Computed values

Formula & Case & Method & Remark & Result \\
\hline
180° DW on (100) in o-ZrO₂ (Pca21) & 0% a-axis and -1.5% b-axis strain transverse to the polar axis, tetragonal pattern maintained, polar layers half a cell out of registry & HSE06 on r2SCAN+rVV10 geometries & not checked against measurements; the cell's two walls differ & DW energy 357.6 mJ/m² \\
the 180° domain wall on (010) in polar orthorhombic (Pca21) HfO2 & with the tetragonal pattern kept and the polar layers shifted by half a cell, at +2% biaxial strain across the polar axis & LDA on r2SCAN+rVV10 geometries & not checked against measurements & DW energy 371.1 mJ/m²; energy barrier for collective wall migration by one step (O remains in its cation tetrahedron) 15.0 mJ/m² \\
180° DW on (010) in o-Hf₀.₅Zr₀.₅O₂ (Pca21) & with the tetragonal pattern reversed and the polar layers shifted by half a cell, cations ordered in planes that alternate along c, at -3% biaxial strain across the polar axis & r2SCAN+rVV10 & not checked against measurements & DW energy 248.6 mJ/m²; energy barrier for collective wall migration by one step (O remains in its cation tetrahedron) 353.5 mJ/m²; zero-barrier field for whole-wall motion (T = 0 K, oxygen remaining in its tetrahedral cation cage) 46 MV/cm; difference in polarization between the two sides of the wall, O staying in its cation tetrahedron 127.5 μC/cm2; dilatation normal to the domain wall 5 pm \\
180° DW on (010) in o-Hf₀.₈₅₇La₀.₀₇₁Ta₀.₀₇₁O₂ (Pca21) & phase flip of the tetragonal pattern, polar layers coincident across the wall, Pbca-like local stacking, a single random decoration of 168 lattice sites & PBEsol on r2SCAN+rVV10 geometries & not checked against measurements & DW energy -44 mJ/m²; mean barrier for the wall to move one step, held flat (with oxygen crossing the cation plane) 278 mJ/m² \\
180° ferroelectric domain wall lying in the (31-40) plane of wurtzite ZnO & IDB* structure, kink-kink separation 3.5 cells, kink-mediated wall motion using the existing kinks, ε_biax = -3% (⊥ polar axis) & LDA on r2SCAN+rVV10 geometries & not checked against measurements & DW energy 252.9 mJ/m²; ΔE‡ for a one-step displacement of the whole domain wall, per wall area 106.2 mJ/m² \\